Computed values

[r2SCAN+rVV10] Cd27Te19Se8 (No. 216), interstitial silver atom (Ag_{i}) (remark: may include the filling of a band): binding energy of an extra silver atom to the host lattice = 0.02 eV
[r2SCAN+rVV10] MgHgGeTe4 (No. 82), interstitial silver atom (Ag_{i}) (remark: in a cell of 14 atoms, may include the filling of a band): binding energy of an extra silver atom to the host lattice = -0.65 eV
[r²SCAN] GaTiF7 (No. 74), interstitial silver atom (Ag_{i}) (remark: may include the filling of a band): binding energy of an extra silver atom to the host lattice = -0.75 eV
[r²SCAN] Ba25SnF54 (No. 1), interstitial silver atom (Ag_{i}): binding energy of an extra silver atom to the host lattice = -1.05 eV, volume change on inserting one Ag atom = -22.1 Å³, change in total magnetization of the cell upon insertion of one Ag atom = 1 μB
[r2SCAN+rVV10] ordered CdTe0.75Se0.25 (No. 25), interstitial silver atom (Ag_{i}) (remark: may include the filling of a band): binding energy of an extra silver atom to the host lattice = -1.71 eV
[r2SCAN+rVV10] In2Te2Se (No. 9), interstitial silver atom (Ag_{i}) (remark: may include the filling of a band): binding energy of an extra silver atom to the host lattice = -0.83 eV
[r²SCAN] AlMo(PO4)3 (No. 148), interstitial silver atom (Ag_{i}) (remark: may include the filling of a band): binding energy of an extra silver atom to the host lattice = 0.28 eV
[r2SCAN+rVV10] Li8PbCd4Sn3Te16 (P-4m2), interstitial Ag (remark: may include the filling of a band): binding energy of an extra silver atom to the host lattice = -0.30 eV
[r²SCAN] YHfF7 (No. 4), interstitial silver atom (Ag_{i}) (remark: in a cell of 18 atoms): binding energy of an extra silver atom to the host lattice = -3.00 eV, volume change on inserting one Ag atom = 0.9 Å³
[r2SCAN+rVV10] ZrSeS (No. 216), interstitial silver atom (Ag_{i}) (remark: may include the filling of a band): binding energy of an extra silver atom to the host lattice = 0.15 eV
[r2SCAN+rVV10] Li3Cd28VSe32 (No. 146), interstitial silver atom (Ag_{i}): binding energy of an extra silver atom to the host lattice = 0.02 eV, volume change on inserting one Ag atom = 5.6 Å³, change in total magnetization of the cell upon insertion of one Ag atom = 1 μB
[r2SCAN+rVV10] MgSn2Se5 (No. 13), interstitial silver atom (Ag_{i}) (remark: in a cell of 32 atoms, may include the filling of a band): binding energy of an extra silver atom to the host lattice = 0.11 eV
[r²SCAN] LuMo(PO4)3 (R3c), interstitial Ag: binding energy of an extra silver atom to the host lattice = -0.09 eV, volume change on inserting one Ag atom = -12.9 Å³, change in total magnetization of the cell upon insertion of one Ag atom = 1 μB
[r2SCAN+rVV10] Mg2SnSe4 (No. 10), interstitial silver atom (Ag_{i}) (remark: in a cell of 49 atoms, may include the filling of a band): binding energy of an extra silver atom to the host lattice = 0.08 eV
[r2SCAN+rVV10] Li2PbCd21Se24 (R3), interstitial Ag: binding energy of an extra silver atom to the host lattice = -0.04 eV, volume change on inserting one Ag atom = 12.0 Å³, change in total magnetization of the cell upon insertion of one Ag atom = 1 μB
[r2SCAN+rVV10] ordered SnSe0.75S1.25 (No. 160), interstitial silver atom (Ag_{i}) (remark: may include the filling of a band): binding energy of an extra silver atom to the host lattice = 0.08 eV